First-principles data

r2SCAN meta-GGA run on Y₂Ge₃ [Immm], point defect V_Ge (q = 0) (9-fold site), 25-atom simulation cell, Y-rich chemical potentials (remark: doubtful: it includes the strain energy of another functional's geometry) finished: defect formation energy = -0.3 eV
r2SCAN meta-GGA run on Pd₃Ca₂Sb₂ [C2/m], point defect Sb_Ca (q = 0), 28-atom simulation cell, with respect to the elemental phases finished: defect formation energy = 1.9 eV
SevenNet-0+D3(BJ) (machine-learned potential) run on calcium titanate [Imma], point defect V_Ti (q = 0), 40-atom simulation cell, with respect to the elemental phases finished: defect formation energy = 14.6 eV
rev-vdW-DF2 run on AuPdO₂ [P6₃/mmc], point defect Pd_Au (q = 0), 32-atom simulation cell, with respect to the elemental phases (remark: doubtful: it includes the strain energy of another functional's geometry) finished: defect formation energy = -0.4 eV
DFT (PBEsol) run on RuFr₂F₆ [P3̄m1], point defect Ruᵢ (q = 0), 27-atom simulation cell, with respect to the elemental phases finished: defect formation energy = 4.5 eV
PET-OMat-S (machine-learned potential) run on HfZr2VTe8 [P2/m], neutral Te vacancy (site 2 of 4), 24-atom cell, from the pure elements (remark: doubtful: it includes the strain energy of another functional's geometry) finished: defect formation energy = 2.4 eV
r2SCAN meta-GGA run on AlGaIn₂O₆ [P1], point defect V_O (q = 0) (next to 2 Al and 1 In), 30-atom simulation cell, with respect to the elemental phases finished: defect formation energy = 3.9 eV
HSE06 hybrid DFT run on Hg₂Cd₂S₃Te [Pm], point defect Te_S (q = 0) (site 2 of 3), 32-atom simulation cell, with respect to the elemental phases (remark: doubtful: it includes the strain energy of another functional's geometry) finished: defect formation energy = 0.2 eV
HSE06 hybrid DFT run on Mg4Au2Ag3 [P-3m1], neutral Au vacancy, 36-atom cell, from the pure elements (remark: doubtful: it includes the strain energy of another functional's geometry) finished: defect formation energy = 1.6 eV
PET-OMat-S (machine-learned potential) run on CuV₁₂Ge₃ [Pmmm], point defect Vac_V (q = 0) (site 5 of 5), 32-atom simulation cell, with respect to the elemental phases finished: defect formation energy = 2.0 eV
r2SCAN meta-GGA run on Pb₂MgS₃ [Immm], point defect S_Pb (q = 0), 30-atom simulation cell, with respect to the elemental phases finished: defect formation energy = 3.7 eV
SevenNet-0 (machine-learned potential) run on CsNaHgTe2 [C2/m], neutral Hg vacancy, 30-atom cell, from the pure elements (remark: doubtful: the cell, or its vacuum, may be too small for this result) finished: defect formation energy = 1.7 eV
HSE06 hybrid DFT run on RbLiCdS2 [C2/m], neutral S vacancy (5-fold site), 30-atom cell, from the pure elements (remark: doubtful: it includes the strain energy of another functional's geometry) finished: defect formation energy = 3.1 eV
MACE-MPA-0 (machine-learned potential) run on Zr₄Sb₂AsP [P3̄m1], point defect V_Zr (q = 0) (3-fold site), 32-atom simulation cell, with respect to the elemental phases finished: defect formation energy = 3.1 eV
rev-vdW-DF2 run on ZrHf₃S₆Se₂ [P3m1], point defect Zr_Hf (q = 0) (site 3 of 3), 36-atom simulation cell, with respect to the elemental phases (remark: doubtful: it includes the strain energy of another functional's geometry) finished: defect formation energy = 0.0 eV
DFT-LDA run on CmPt₂ [Fd3̄m], point defect V_Pt (q = 0), 24-atom supercell, Cm-rich conditions finished: defect formation energy = 1.2 eV